First-principles data

## thiospinel CuV2S4, double counting: fixed, kelvin: 600
r2SCAN+DMFT at 600 K with a fixed double counting, paramagnetic results
gap in the paramagnetic DMFT spectral function: 0.0 eV
measured: CuV2S4 (spinel, Fd-3m): band gap = 0 eV (a metal, no gap)

## triclinic CuGa2RhS5 (space group #1)
r2SCAN+rVV10 results
net magnetic moment μ: 0.00 μB/atom

## hexagonal Be3AlN3 (space group #194)
r²SCAN results
net magnetic moment μ: 0.00 μB/atom

## SnTaO4 (space group C2/c), compare: mixture
BEEF-vdW against the same mixture relaxed again results
ΔE vs. competing-phase mixture (BEEF-vdW): 1 meV atom⁻¹

## orthorhombic BaMo2O6 (space group #63)
r²SCAN results
calculated energy gap: 0.00 eV

## orthorhombic Sr2ZnO2(SO4) (space group #29)
r²SCAN results
net magnetic moment μ: 0.00 μB/atom

## tetragonal Sc6MnNi (space group #81)
r²SCAN results
mass per unit volume: 3.73 g/cm3
energy above the convex hull of competing phases: 87 meV atom⁻¹
cohesive energy per atom: 4.07 eV atom⁻¹
D(E_F): 0.97 per eV per atom

## tetragonal Zr2AuIn2 (space group #83)
r²SCAN results
calculated energy gap: 0.00 eV

## rhombohedral NdYSc2O6 (space group #146)
r²SCAN results
remark: 4f moments left out
net magnetic moment μ: 0.00 μB/atom

## orthorhombic CoTiW2S6 (space group #63)
r2SCAN+rVV10 results
atomic volume: 16.3 Å³/atom

## orthorhombic Sc4B3Bi (space group #67)
r²SCAN results
formation enthalpy: -0.70 eV atom⁻¹

## rhombohedral AgTaO3 (space group #167)
r²SCAN results
G-modulus: 74 GPa
tensile modulus: 196 GPa